When tetragonal Ca5In4Al intermetallic in #123 (lattice parameters set to Ca5Mg4Al values) is calculated with GGA-PBEsol, the bulk modulus B is 27 GPa.

We ran MACE-MPA-0 (machine-learned potential) on rhombohedral Ba2Au3 intermetallic in #166 and found that its bulk modulus B is 32 GPa.

We ran PET-OMAD-S (machine-learned potential) on KInBa2Br6 in R3 and found that its bulk modulus B is 14 GPa.

When trigonal tantalum molybdenum nitride TaMoN2 in #164 is calculated with MACE-MPA-0 (machine-learned potential), the bulk modulus B is 388 GPa.

When tetragonal lithium mercury thallium oxide LiHg2TlO4 in #121 is calculated with SevenNet-0+D3(BJ) (machine-learned potential) (remark: doubtful: the cell is unstable against strain in DFT), the bulk modulus B is 72 GPa.

We ran r²SCAN on tetragonal Hg2P4SiSn in #82 (lattice parameters set to Hg2GeSiP4 values) and found that its bulk modulus B is 101 GPa.

We ran vdW-DF2 on Al5As4Sb in I-4 and found that its bulk modulus B is 53 GPa.

We ran r²SCAN on Ti3Mo2Al in P4/mmm and found that its bulk modulus B is 152 GPa.

When triclinic Rb2Sb2Se3Te in #1 is calculated with MACE-MPA-0 (machine-learned potential), the bulk modulus B is 12 GPa.

We ran EAM (force field) on tetragonal Ta4Mo3 intermetallic in #139 and found that its bulk modulus B is 213 GPa.

We ran HISS on orthorhombic Hf4IrZn3 intermetallic in #47 and found that its bulk modulus B is 143 GPa.

When orthorhombic hafnium zirconium vanadium nitride Hf2ZrVN4 in #47 is calculated with GGA-PBEsol, the bulk modulus B is 268 GPa.

We ran r²SCAN on Pt5S in C2/m and found that its bulk modulus B is 213 GPa.

We ran r²SCAN on tetragonal CFe2SnV in #123 (remark: not the ground state) and found that its bulk modulus B is 160 GPa.

We ran r²SCAN on cubic barium uranium cadmium oxide Ba2UCdO6 in #225 and found that its bulk modulus B is 115 GPa.

When trigonal sodium lithium cobalt hydride Na2LiCoH6 in #164 is calculated with GGA-PBEsol, the bulk modulus B is 21 GPa.

We ran PET-OMat-S (machine-learned potential) on monoclinic barium osmium oxide Ba2Os3O8 in #12 and found that its bulk modulus B is 104 GPa.

When PdSe2 in C2/c is calculated with rVV10, the bulk modulus B is 54 GPa.

When Ni3Au in P63/mmc is calculated with r²SCAN, the bulk modulus B is 185 GPa.

We ran MACE-MPA-0 (machine-learned potential) on orthorhombic GeHf2NbO8 in #65 and found that its bulk modulus B is 167 GPa.

When Hf7AlN2 in Fm-3m (on the lattice of Ti7AlN2) is calculated with PET-MAD-S 1.6 (machine-learned potential), the bulk modulus B is 338 GPa.

We ran LDA on Na2LiNiH6 in Fm-3m and found that its bulk modulus B is 45 GPa.

When LuRu in Pm-3m is calculated with GGA-PBEsol, the bulk modulus B is 140 GPa.

We ran HSE03 on NbSb in P213 and found that its bulk modulus B is 151 GPa.

When hexagonal titanium selenide Ti2Se in #194 (lattice parameters set to Hf2Se values) is calculated with PET-MAD-S 1.6 (machine-learned potential), the bulk modulus B is 62 GPa.

We ran MACE-MPA-0 (machine-learned potential) on triclinic magnesium zinc mercury sulfide MgZn3Hg2S6 in #1 and found that its bulk modulus B is 61 GPa.

When trigonal cesium mercury thallium chloride CsHgTlCl6 in #149 is calculated with PET-OMAD-S (machine-learned potential), the bulk modulus B is 16 GPa.

We ran PET-OMat-S (machine-learned potential) on Pb6Zn4Se2TeS7 in Pm and found that its bulk modulus B is 41 GPa.

When orthorhombic Ta3Au intermetallic in #65 (at 8 GPa) is calculated with EAM (force field) (remark: doubtful: it relaxed to a cell whose proportions differ from the given one's by over 8%), the bulk modulus B is 197 GPa.

We ran MACE-MPA-0 (machine-learned potential) on SrMn3O4 in P4/mmm and found that its bulk modulus B is 75 GPa.

When Li2SnF6 in P-31m is calculated with SevenNet-0 (machine-learned potential), the bulk modulus B is 56 GPa.

We ran AM05 on tetragonal In4PSb3 in #121 and found that its bulk modulus B is 46 GPa.